Computed values

According to DD-PBE0 on HSE06 geometries, an In<sub>Si</sub>-Pt<sub>Si</sub> pair in Si-I (charge 0, spin 1/2, about Cs symmetry, nucleus: Si with 1 Pt at 2.34 Å and 3 Si at 2.34 to 2.35 Å, with the most spin) has a Voronoi atomic spin population ρ of 0.185 electrons.
According to HSE06, a missing As atom with added H near the Al<sub>2</sub>O<sub>3</sub>-on-Ga-terminated-GaAs(001) interface (1.7 Å deep in GaAs, from interface 1 at its cation-terminated top (001) face bordering Al<sub>2</sub>O<sub>3</sub>) (remark: one site in one model; a metastable level; the passivant doesn't stay bonded at the defect; includes a wider rearrangement of the stack; its depth differs with its charge; this method missed its lab check) has a (+4/+3) charge transition level above the VBM of GaAs of 0.34 eV, a (+2/+1) charge transition level above the VBM of GaAs of 0.50 eV and a (+1/0) charge transition level above the VBM of GaAs of 0.20 eV.
According to ωB97M-V/C-PCM//B3LYP-D4, the oxidation of the Si–H bond in the SiGe cluster model SiH(GeH<sub>3</sub>)(OH)–H by HO<sub>2</sub>⁻ in water (extra explicit H2O: 3, etchant: 1 mol/L, reaction type: multistep oxidation) (remark: this method missed its lab check; the change with temperature is unreliable; probably too high, as this functional overestimates saddles with a long O-O bond) has a log10 of the reaction rate per bond in 1/s from the Eyring equation at 80 °C with 1 M etchant of 3.9.
According to r2SCAN on HSE06 geometries, Mg on Zr's site next to a vacancy of O in monoclinic ZrO2 (space group P21/c) (charge -1, spin 1/2, on the O site with 3 Zr at a mean 2.09 Å, about C1 symmetry, nucleus: O with 3 Zr at 2.09 to 2.24 Å and 1 Mg at 2.36 Å, 4.46 Å from the atom with the most spin) (remark: in a test radical the isotropic part was over 25% off the all-electron value) has a ¹⁷O Fermi contact term of -11.7 MHz and a ¹⁷O anisotropic hfi parameter (A∥ − a)/2 of -4.08 MHz.
At the optB88-vdW//rev-vdW-DF2 level, the reaction Co(iPr-amd)* + O* → Co* + CH3CH(CH3)NC(CH3)(O)NCH(CH3)CH3* on Co(0001) (iPr-amd: N,N'-diisopropylacetamidinate) (remark: this method puts whole depositions too far uphill) shows a reaction energy with each species adsorbed separately of 1.67 eV.
At the RPBE//rev-vdW-DF2 level, the step Ir(1,5-COD)(Cp)* ⟶ Ir(cyclo[CCH<sub>2</sub>CH<sub>2</sub>CHCHCH<sub>2</sub>CH<sub>2</sub>CH])(Cp)* + H* on the (211) surface of Ir (cod: 1,5-cyclooctadiene) (remark: an adsorbate's ring lies on the surface, and has nearly left its metal; the barrier may be far too high, as the path may not begin at the reactant's lowest pose) shows an activation energy (E<sub>a</sub>) relative to the adsorbed reactant state of 1.14 eV.
At the r2SCAN+rVV10 on rev-vdW-DF2 geometries level, an ordered monolayer of the amine C12H27N (R-NH2 → RNH2*, R = dodecyl) on clean Al(111) (coverage 4.15 molecules nm⁻², 2 per surface cell) (remark: this kind of calculation missed its lab check; such changes were mostly too negative; a thicker slab binds a little more weakly; its size may be too small, as electrons may leak into the layer) shows a change in work function after coating (Δφ) of -2.63 eV.
According to ωB97M-V/SMD//B3LYP-D4, the aqueous cleavage of the Ge-Si bond of Ge(SiH3)3-SiH3 (a cluster model of SiGe) by F⁻ with NH4⁺ (3 further explicit waters, etchant at 1 mol/L, its parts already together, direct path with no adduct) (remark: this method missed its lab check; the change with temperature is unreliable; a lower path may exist; ωB97M-V's barriers for Ge and SiGe are far above those from measured etch rates) has a Gibbs free energy barrier at 80 °C (largest rise from the reactants or any preceding minimum) of 199.8 kJ/mol and a log10 of the reaction rate per bond in 1/s from the Eyring equation at 80 °C with the preassociated etchant complex at 1 M of -16.7.
At the PBEsol on HSE06 geometries level, Re<sub>Si</sub> in β-Si<sub>3</sub>N<sub>4</sub> (charge +2, spin 1/2, about Cs symmetry, nucleus: Si with 4 N at 1.71 to 1.79 Å, 3.17 Å from the atom with the most spin) (remark: the isotropic part lacks core polarization) shows an isotropic HFCC of ²⁹Si of -17.8 MHz and a ²⁹Si anisotropic hyperfine parameter b (with A∥ = a + 2b) of -2.04 MHz.
According to ωB97M-V/SMD//B3LYP-D4, aqueous-phase rupture of the Si–O linkage in Si(OSiH<sub>3</sub>)<sub>2</sub>(OH)-OH, a cluster mimicking SiO<sub>2</sub>, by HF<sub>2</sub>⁻ in the presence of NH<sub>4</sub>⁺ (3 additional explicit water molecules, 1 M preassociated etchant, alternative associative pathway, not the lowest path found) (remark: this method missed its lab check) has a Gibbs free energy barrier at 25 °C (largest rise from the reactants or any preceding minimum) of 61.7 kJ/mol.
At the HSE06 ΔSCF on r2SCAN+rVV10 geometries level, a surface Hf atom (bonded to 4 O and 2 F, and to F of the adsorbate; 0.8 Å below the adsorbate-free surface's top heavy atom) beside reacted NF3 (split into NO (with O from the slab, with no bond to the surface) and 3 × F (on Hf)) on fluorinated monoclinic HfO2(001), with 7.6 bridging F per nm² (coverage 0.95 per nm²) (remark: its lab check passed, but had no case like this; one of several forms of this termination; the surface is metastable, as it has a lower form; other products may be lower; less sure for a transition metal in a compound) shows a Hf 4f7/2 binding energy shift relative to the substrate peak of 0.05 eV.
At the harmonic transition-state theory on optB88-vdW//rev-vdW-DF2 level, HCHO* → HCO* + H* on Mo(110) already carrying 2.9 × 10¹⁴ (CH<sub>3</sub>)<sub>3</sub>CN/cm² (supercell area of 1.75 nm²) (remark: the same calculation in rev-vdW-DF2 missed its lab check on clean surfaces' barriers; any barrier to entering the layer is left out) shows a log10 of the unblocked reaction probability per gas-surface encounter at 300 °C (no blocking by the layer) of 0.0.
According to r²SCAN, a C<sub>i</sub>-V<sub>Sc</sub> pair in ScSi (space group No. 63) (in a hole beside the vacant site) (remark: not checked against measurements; probably only metastable against splitting into two defects) has a formation energy relative to that of another arrangement of the same pair of -0.12 eV, a relative formation energy of C (most stable site = 0) under extreme Sc-rich conditions, at which a native defect forms at no energy cost of 6.00 eV, a relative formation energy of C (most stable site = 0) under extreme Si-rich conditions, at which a native defect forms at no energy cost of 1.02 eV and a ΔE<sub>f</sub> relative to the most stable C site (midpoint chemical potentials) of 2.81 eV.
According to r2SCAN+rVV10, the reaction H2S(g) → S(surface) + H2(g) on initially bare Ru(10-10), after adsorbing 6.5 S per nm² (0.92 nm² cell) (remark: this method missed its lab check; r2SCAN+rVV10's magnetism here may be an artefact) has a cumulative average reaction energy up to this coverage, starting from zero of -2.72 eV.
According to r2SCAN+rVV10, polar orthorhombic (Pca21) ZrO<sub>2</sub> with Ho on 18.8% of the cation sites and compensating vacancies on 4.69% of the O sites (zero pressure, one Zr<sub>26</sub>Ho<sub>6</sub>O<sub>61</sub> SQS) (remark: not checked against measurements; the polar phase is strongly distorted; a more distorted form of the stress-free polar phase is lower) has a Hill bulk modulus, B<sub>H</sub> of 197 GPa and a polycrystalline shear modulus in the Hill approximation of 81 GPa.
According to RPBE on r2SCAN geometries, La on Cu's site in CuAl2 (space group I4/mcm) (rich limits set by the pure elements or spontaneous vacancies, ignoring other compounds) (remark: not checked against measurements; the whole cell distorts, so it may depend on the cell's size) has a La impurity formation energy in the Cu-rich limit, referenced to bulk La of 2.61 eV and a La impurity formation energy in the Al-rich limit, referenced to bulk La of 2.16 eV.